DFT results

With r²SCAN, we obtain for Ta3Nb4V (P4/mmm, no. 123) a states at Fermi level with spin-orbit coupling of 1.30 per eV per atom and a cohesive energy with spin-orbit coupling of 6.56 eV/atom.
With r²SCAN, we obtain for Fe3NiSb12 (R-3) a states at Fermi level with spin-orbit coupling of 0.11 per eV per atom.